First-principles data

Q: What does r2SCAN ΔSCF on HSE06 geometries give for an O atom (bonded to 3 Zn at 1.84 to 2.28 Å and 1 In at 2.20 Å; 2.6 Å from the defect's centre; 2.8 Å into the amorphous InGaZn4O7 from the interface) at an O vacancy (charge +2; 2.2 Å into the amorphous InGaZn4O7 from the interface) in a stack of a-Al2O3/a-InGaZn4O7 stack (remark: atoms' shifts narrowly missed their lab check; one small model of the interface)?
A: The O 1s chemical shift relative to the same atom in the absence of the defect is 1.09 eV.

Q: What does r2SCAN on HSE06 geometries give for an Au-on-Ge substitution in rutile GeO2 (charge 0, spin 1/2, about C2h symmetry, nucleus: O with 3 Ge at 1.88 to 1.90 Å, 4.34 Å from the atom with the most spin, mean of 2 alike) (remark: in a test radical the isotropic part was over 25% off the all-electron value)?
A: The ¹⁷O A_iso is -7.54 MHz and the ¹⁷O dipolar hyperfine coupling T (A∥ = a_iso + 2T) is -0.97 MHz.

Q: What does hybrid DFT (HSE06) give for the Al-C pair (Al_Si–C_N) in beta-N4Si3 (lowest-energy configuration for each charge state) (remark: the supercell may bias an open shell's anisotropy; not checked against measurements)?
A: The ε(+1/0) − E_VBM at ΔV/V = -1.5% (hydrostatic) is 0.212 eV, the ε(+1/0) − E_VBM at ΔV/V = +1.5% (hydrostatic) is 0.232 eV, the ε(+1/0) − E_VBM at -2% biaxial (001) strain is 0.219 eV, the ε(+1/0) − E_VBM at +2% biaxial (001) strain is 0.260 eV, the thermodynamic transition level (+1/0) relative to the valence band maximum, uniaxial stress along [100] giving -1% strain, energetically preferred orientation is 0.235 eV and the thermodynamic transition level (+1/0) relative to the valence band maximum, uniaxial stress along [100] giving +1% strain, energetically preferred orientation is 0.249 eV.

Q: What does HSE06 on r2SCAN geometries give for a Zn atom (bonded to 4 O; 3.27 Å from the defect) at an O vacancy holding two H (charge 0; as two H on metals; the missing O was bonded to 1 Ga and 3 Zn; nearest metals Ga at 1.8 Å, Zn at 2.1 Å, Zn at 2.2 Å, Zn at 3.1 Å and Zn at 3.2 Å) in amorphous Ga-Zn oxide (Ga:Zn = 1:2) (remark: such values missed their lab check; a learned potential made the glass; includes a lasting rearrangement of the glass)?
A: The electric quadrupole interaction constant C_Q(⁶⁷Zn) is -19.7 MHz.

Q: What does DFT (r2SCAN) give for an In atom (bonded to 5 O and 1 H; to 5 O without the defect; 2.04 Å from the defect) at an O vacancy holding one H (charge +1; as H on metal; the missing O was bonded to 3 In and 1 Ga; nearest metals Ga at 1.9 Å, In at 2.1 Å, In at 2.3 Å, In at 2.7 Å and In at 3.6 Å) in amorphous InGaO_x (In/Ga = 1/2) (remark: such values missed their lab check, which had only other elements; a learned potential made the glass)?
A: The ¹¹⁵In NQCC (C_Q) is 184 MHz and the quadrupolar asymmetry parameter ηQ is 0.41.

Task: estimate the ωB97X-D3(BJ) result for the gas-phase abstraction MoH2(EtCp)2 + H → MoH2(cyclo[C(CH2CH2)CHCHCHCH])(EtCp) + H2.
Answer: Hirshfeld charge of Mo in the first product 0.35 e, second-product H–H separation for the newly formed bond 0.76 angstrom and Mayer bond order (MBO) of the H–H bond formed in the second product 1.00

Q: What does RPBE//r2SCAN+rVV10 give for the reaction O-H* + B(NMe2)3 → O-B(NMe2)2* + HNMe2 (first ligand exchange) on (0001) surface of α-Al2O3, hydroxylated with 15.3 bridging OH per nm² (computational cell spanning 1.37 nm^2) (remark: not checked against measurements)?
A: The E(pre-reaction complex) − E(surface) − E(gas-phase reactant) is 0.65 eV, the ΔE_rxn (separated reactants → separated products) is 1.33 eV, the reaction energy from separated reactants to separated products at the most favorable site found is 1.01 eV, the energy change on going from infinitely separated reactants to surface-bound products, before any desorb is 1.62 eV and the energy required to desorb the gaseous product is -0.29 eV.

Task: estimate the r2SCAN with semicore states result for an In atom (bonded to 6 O at 2.11 to 2.59 Å) in amorphous In-Ga-Zn oxide (In:Ga:Zn = 3:2:1) (defect-free, quenched sample 6) (remark: such values missed their lab check, which had only other elements; a learned potential made the glass).
Answer: ¹¹⁵In NQCC (C_Q) 190 MHz